Simulation summary

Q: What does Boltzmann equation in r2SCAN give for Zn6VO4(PO4)3 (P1)?
A: The share of the lattice thermal conductivity that is tunnelling between modes at 300 K by the Boltzmann equation in r2SCAN is 13.71 %, the ratio of the best direction's lattice thermal conductivity to the worst's at 300 K by the Boltzmann equation in r2SCAN is 1.37, the lattice thermal conductivity in r2SCAN at 300 K in the worst direction is 1.90 W/(m K), the mean width of the phonons, as a share of their frequency, at 300 K by the Boltzmann equation in r2SCAN is 3.20 % and the mean lattice thermal conductivity at 300 K by the Boltzmann equation in r2SCAN is 2.17 W/(m K).

Q: What does Boltzmann equation in r2SCAN give for Ba3ZrF10 (Cmcm)?
A: The share of the lattice thermal conductivity that is tunnelling between modes at 300 K by the Boltzmann equation in r2SCAN is 49.06 %, the ratio of the lattice thermal conductivity in r2SCAN at 300 K in the best direction to that in the worst is 1.81, the lattice thermal conductivity in r2SCAN at 300 K in the worst direction is 0.65 W/(m K), the mean width of the phonons, as a share of their frequency, in r2SCAN at 300 K is 6.9 % and the mean lattice thermal conductivity at 300 K by the Boltzmann equation in r2SCAN is 0.89 W/(m K).

Q: What does Boltzmann equation in r2SCAN+rVV10 give for CdAlSbTe (R3m)?
A: The share of the lattice thermal conductivity that is tunnelling between modes at 300 K by the Boltzmann equation in r2SCAN is 0.00 %, the ratio of the best direction's lattice thermal conductivity to the worst's at 300 K by the Boltzmann equation in r2SCAN is 1.40, the lattice thermal conductivity in its worst direction at 300 K by the Boltzmann equation in r2SCAN is 6.47 W/(m K), the mean width of the phonons, as a share of their frequency, at 300 K by the Boltzmann equation in r2SCAN is 1.00 % and the mean lattice thermal conductivity at 300 K by the Boltzmann equation in r2SCAN is 8.18 W/(m K).

Task: estimate the Boltzmann equation in r2SCAN result for ZnMoN2 (P63/mmc).
Answer: share of the lattice thermal conductivity that is tunnelling between modes at 300 K by the Boltzmann equation in r2SCAN 1.42 %, ratio of the best direction's lattice thermal conductivity to the worst's at 300 K by the Boltzmann equation in r2SCAN 3.06, lattice thermal conductivity in its worst direction at 300 K by the Boltzmann equation in r2SCAN 5.99 W/(m K), mean width of the phonons, as a share of their frequency, at 300 K by the Boltzmann equation in r2SCAN 1.35 %, mean lattice thermal conductivity at 300 K by the Boltzmann equation in r2SCAN 14.20 W/(m K) and mean lattice thermal conductivity in r2SCAN at 300 K in grains of 50 nm 10.4 W/(m K)

Task: estimate the Boltzmann equation in r2SCAN+rVV10 result for InGeSe (R-3m).
Answer: share of the lattice thermal conductivity that is tunnelling between modes at 300 K by the Boltzmann equation in r2SCAN 0.36 %, ratio of the best direction's lattice thermal conductivity to the worst's at 300 K by the Boltzmann equation in r2SCAN 8.42, lattice thermal conductivity in its worst direction at 300 K by the Boltzmann equation in r2SCAN 1.93 W/(m K), mean width of the phonons, as a share of their frequency, at 300 K by the Boltzmann equation in r2SCAN 0.59 % and mean lattice thermal conductivity in r2SCAN with dispersion forces at 300 K in grains of 20 nm 2.665 W/(m K)

Q: What does Boltzmann equation in r2SCAN give for Cu2InAlO4 (P-3m1)?
A: The share of the lattice thermal conductivity that is tunnelling between modes at 300 K by the Boltzmann equation in r2SCAN is 1.57 %, the ratio of the best direction's lattice thermal conductivity to the worst's at 300 K by the Boltzmann equation in r2SCAN is 1.83, the lattice thermal conductivity in its worst direction at 300 K by the Boltzmann equation in r2SCAN is 12.48 W/(m K), the mean width of the phonons, as a share of their frequency, at 300 K by the Boltzmann equation in r2SCAN is 1.93 % and the mean lattice thermal conductivity in r2SCAN at 300 K is 15.9 W/(m K).

Task: estimate the Boltzmann equation in r2SCAN result for KLiZn3O4 (Cm).
Answer: share of the lattice thermal conductivity that is tunnelling between modes at 300 K by the Boltzmann equation in r2SCAN 7.89 %, ratio of the best direction's lattice thermal conductivity to the worst's at 300 K by the Boltzmann equation in r2SCAN 1.82, lattice thermal conductivity in its worst direction at 300 K by the Boltzmann equation in r2SCAN 2.73 W/(m K), mean width of the phonons, as a share of their frequency, at 300 K by the Boltzmann equation in r2SCAN 3.12 % and mean lattice thermal conductivity in r2SCAN at 300 K 3.71 W/(m K)

In experiments on CaTiO3 (Pnma), the thermal conductivity is 4.7 W/(m K) (298 K).
Q: What does Boltzmann equation in r2SCAN give for orthorhombic calcium titanium trioxide?
A: The share of the lattice thermal conductivity that is tunnelling between modes at 300 K by the Boltzmann equation in r2SCAN is 41.51 %, the ratio of the best direction's lattice thermal conductivity to the worst's at 300 K by the Boltzmann equation in r2SCAN is 1.12, the lattice thermal conductivity in its worst direction at 300 K by the Boltzmann equation in r2SCAN is 3.02 W/(m K), the mean width of the phonons, as a share of their frequency, at 300 K by the Boltzmann equation in r2SCAN is 6.07 % and the mean lattice thermal conductivity in r2SCAN at 300 K is 3.16 W/(m K).

Q: What does Boltzmann equation in r2SCAN give for Cd2ZnS3 (Imm2)?
A: The share of the lattice thermal conductivity that is tunnelling between modes at 300 K by the Boltzmann equation in r2SCAN is 0.79 %, the ratio of the best direction's lattice thermal conductivity to the worst's at 300 K by the Boltzmann equation in r2SCAN is 1.18, the lattice thermal conductivity in its worst direction at 300 K by the Boltzmann equation in r2SCAN is 9.36 W/(m K), the mean width of the phonons, as a share of their frequency, in r2SCAN at 300 K is 1.0 % and the mean lattice thermal conductivity at 300 K by the Boltzmann equation in r2SCAN is 10.16 W/(m K).

Task: estimate the Boltzmann equation in r2SCAN+rVV10 result for ZrTeS (P3m1).
Answer: share of the lattice thermal conductivity that is tunnelling between modes at 300 K by the Boltzmann equation in r2SCAN 0.37 % and mean width of the phonons, as a share of their frequency, in r2SCAN with dispersion forces at 300 K 1.2 %

Task: estimate the Boltzmann equation in r2SCAN+rVV10 result for chalcopyrite LiInTe2 (I-42d).
Answer: share of the lattice thermal conductivity that is tunnelling between modes at 300 K by the Boltzmann equation in r2SCAN 1.57 %, ratio of the best direction's lattice thermal conductivity to the worst's at 300 K by the Boltzmann equation in r2SCAN 1.33, lattice thermal conductivity in its worst direction at 300 K by the Boltzmann equation in r2SCAN 3.93 W/(m K), mean width of the phonons, as a share of their frequency, at 300 K by the Boltzmann equation in r2SCAN 1.32 % and mean lattice thermal conductivity at 300 K by the Boltzmann equation in r2SCAN 4.37 W/(m K)

Task: estimate the Boltzmann equation in r2SCAN result for LiCuO (I4/mmm).
Answer: share of the lattice thermal conductivity that is tunnelling between modes at 300 K by the Boltzmann equation in r2SCAN 3.90 %, ratio of the best direction's lattice thermal conductivity to the worst's at 300 K by the Boltzmann equation in r2SCAN 1.24, lattice thermal conductivity in its worst direction at 300 K by the Boltzmann equation in r2SCAN 6.67 W/(m K), mean width of the phonons, as a share of their frequency, at 300 K by the Boltzmann equation in r2SCAN 2.27 % and mean lattice thermal conductivity at 300 K by the Boltzmann equation in r2SCAN 7.71 W/(m K)